Simulation summary

ωB97M-V//ωB97X-D3(BJ) predicts that the gas-phase dissociation GaF3(thf) → GaF3 + THF (thf: tetrahydrofuran) (remark: not checked against measurements) has a 0 K bond dissociation energy of 1.43 eV. ωB97M-V//ωB97X-D3(BJ) predicts that the gas-phase dissociation CoCp(OH2) → Co(OH2) + Cp (remark: not checked against measurements) has a 0 K bond dissociation energy of 3.25 eV.